Calculated properties

We ran HISS on interstitial N in alpha-quartz SiO2 (space group P3221) (net spin 1 μB at charge 0 and 0 μB at charge -1) (remark: such values missed their lab check) and found that its E_em^vert (e⁻ capture, initial q = 0) is 1.26 eV, its vertical optical ionization energy, electron to the conduction band, initial charge state -1 is 6.02 eV, its vertical emission energy for radiative capture of a hole by the defect in charge state -1 is 2.96 eV and its E_abs for hole photoemission to the valence band from q = 0 (vertical) is 7.71 eV.
We ran DFT-HSE06 on Sr substituting for Hf (SrHf) in monoclinic HfO2 (spin magnetic moments of 0 and 1 μB in charge states 0 and -1, respectively, metastable in charge state 0) (remark: one charge is never the lowest (negative U); such energies were too low in their lab check) and found that its E_em^vert (e⁻ capture, initial q = 0) is 0.26 eV.